Calculated properties

YAgSi(001) [#62], 11.9 Å thick film by HSE → average DOS within approximately ±0.2 eV of the Fermi level 0.243 states/eV per atom
CeRh2Si2 [#139], iridium incorporated on the rhodium sublattice, 1 of 10 replaced by GGA-PBEsol → net spin magnetisation per cell 1.909 μ_B, maximum spin magnetic moment on a single atom 0.337 μ_B, average DOS within approximately ±0.4 eV of the Fermi level 1.667 states/eV per atom, DOS spin polarization near EF 26.18 %
cubic CsK2Sb(110), 12.1 Å thick film by LDA (remark: doubtful: it includes the strain energy of another functional's geometry) → specific surface energy 0.3 J/m2
Ru2Ir3Zn(101) [#123], 13.1 Å thick film by r²SCAN → work function Φ 4.6 eV
ordered Mg0.875Zn0.125O [#47], nitrogen incorporated on the oxygen sublattice (site 1 of 4), 1 of 16 replaced by r²SCAN → net spin magnetisation per cell 1 μ_B, maximum spin magnetic moment on a single atom 0.520 μ_B
GeRhTe3, atomically thin sheet by r²SCAN → a-axis length 6.817 Å, thickness t measured between outermost atomic centres 3.251 Å
Mg2ZnO3 [Cmmm] by HSE → calculated Eg^dir 5.144 eV
Y2C3N6 [C2/m] by GGA-PBEsol → bulk modulus B0 109 GPa
Co2PtNiCu4(11-20) [#156], 5.1 Å thick film by r2SCAN+rVV10 (remark: doubtful: it includes the strain energy of another functional's geometry) → specific surface energy 2.2 J/m2
Sr6In2NF [#225], tin incorporated on the indium sublattice, 1 of 8 replaced by PET-OMat-S (machine-learned potential) → substitutional energy -0.9 eV
Au2SnSb2(10-11) [#166], 10.6 Å thick film by GGA-PBEsol → average DOS within approximately ±0.2 eV of the Fermi level 0.419 states/eV per atom
Ga2Al6As5Sb3 [#8], neutral vacancy on the arsenic sublattice (site 3 of 5), 32-atom cell, μi = μi(pure element) by r²SCAN → formation energy E_f 4.1 eV